DFT results

According to r2SCAN with spin–orbit coupling, RbKCeBr6 in P-31c has a spin splitting ΔEVB of 0.00 meV, a coefficient α of the SOC-induced valence-band spin splitting of 0.00 eV Å, a conduction-band spin splitting Δc of 0.00 meV and a conduction-band spin-splitting coefficient α of 0.00 eV Å.
According to r²SCAN, tetragonal FeNi4Zn5 in P4/mmm, No. 123 has a ⟨q_Bader⟩(Fe) of 0.13 e, a ⟨q_Bader⟩(Ni) of -0.23 e and a ⟨q_Bader⟩(Zn) of 0.16 e.
According to r²SCAN, tetragonal HoFe2Si2 in I4/mmm, No. 139 has a TC (4f magnetic moments excluded) of 964 K, a TMF (4f moments excluded) of 1620 K, a Curie–Weiss temperature excluding 4f moments of 1620 K and a spin wave (SW) bandwidth WSW of 728 meV.
According to r2SCAN+U, Eu2SnO4 in Pbam has a Curie temperature TC of 47 K, a TMF of 69 K, a Curie-Weiss temperature θCW of 69 K, a spin wave (SW) bandwidth WSW of 9.5 meV, a spin wave stiffness parameter Dsw of 10 meV Å² and an exchange stiffness constant of 0.58 pJ/m.